Calculated properties

V3O5F (space group Pmn21)
functional: r²SCAN+U+rVV10
volume: 10.1 Å³/atom

Rh2NiMgB (space group P4/mmm)
functional: r2SCAN meta-GGA
largest atomic moment: 0.50 μB
magnetisation: 0.16 T
size of the spin polarisation at Fermi level: 71 %
lead of parallel spins over the best other order: 29 meV per magnetic atom

K3CrMn2P3 (space group Pmmn)
functional: r2SCAN meta-GGA
largest atomic moment: 3.86 μB
magnetisation: 0.00 T
size of the spin polarisation at Fermi level: 0.0 %
lead of parallel spins over the best other order: -375.2 meV per magnetic atom

TaMn4S8 (space group P1)
functional: r2SCAN meta-GGA
remark: the magnetic order is undecided
net magnetic moment: 0.69 μB/atom

Na2O (space group Fm-3m)
functional: DFT (PBE)
net magnetic moment: 0.00 μB/atom

HfCsF5 (space group P4/m)
functional: r2SCAN meta-GGA
density: 4.45 g/cm³
energy above competing phases: 66 meV/atom
cohesive energy: 5.44 eV/atom

Rb2MnV2O7 (space group P42/mnm)
functional: r²SCAN+U
formation energy: -2.39 eV/atom

Fe8N7 (space group R-3m)
functional: r2SCAN meta-GGA
energy above competing phases: 68 meV/atom
states at Fermi level: 0.31 per eV per atom

Cu3Ba2O6 (space group Pmmm)
functional: r2SCAN meta-GGA
calculated band gap: 0.00 eV

Mn7NiO12 (space group C2/c)
functional: r²SCAN+U
density: 5.08 g/cm³
energy above competing phases: 1 meV/atom

CaMn2Bi2 (space group P21/m)
functional: r2SCAN meta-GGA
volume: 26.5 Å³/atom

CrB-type zirconium cobalt, no spin
functional: r2SCAN meta-GGA
density: 7.77 g/cm³
cohesive energy: 5.38 eV/atom
states at Fermi level: 0.94 per eV per atom
measured: ZrCo (Pm-3m): density = 7.7 g/cm³

TcMoCl7 (space group C2/m)
functional: r²SCAN+U+rVV10
net magnetic moment: 0.00 μB/atom

RuBaO4 (space group I41/a), bands: r2scan
functional: r2SCAN meta-GGA
width W of the frontier d bands: 0.62 eV
strongest hopping in the frontier d bands: 0.057 eV
spread of the frontier d orbitals' levels: 0.07 eV

BiLiS2 (space group R-3m)
functional: DFT (PBE)
density: 5.34 g/cm³
energy above competing phases: -16 meV/atom
cohesive energy: 3.31 eV/atom

Hg3Tl10Cl16 (space group I4/m)
functional: r²SCAN+rVV10
net magnetic moment: 0.00 μB/atom

InAsF6 (space group R-3)
functional: r²SCAN+rVV10
shear modulus: 8 GPa
Young's modulus: 23 GPa

CrB2O4 (space group P21/c)
functional: r2SCAN meta-GGA
density: 3.33 g/cm³
energy above competing phases: 88 meV/atom
cohesive energy: 6.23 eV/atom

NiLa3O6 (space group P2/m)
functional: r²SCAN+U
calculated least direct gap: 1.79 eV

Nb2Ni3Ga (space group P63/mmc)
functional: r2SCAN meta-GGA
volume: 13.3 Å³/atom

Mn2Ti (space group Fd-3m), no spin
functional: r2SCAN meta-GGA
calculated band gap: 0.00 eV

VMn2KS4 (space group P2)
functional: r²SCAN+rVV10
calculated band gap: 0.68 eV

Cs2InSbI6 (space group C2/m)
functional: r2SCAN meta-GGA
net magnetic moment: 0.00 μB/atom

Hf2ScCl7 (space group P312)
functional: HSE06 hybrid DFT
calculated least direct gap: 0.37 eV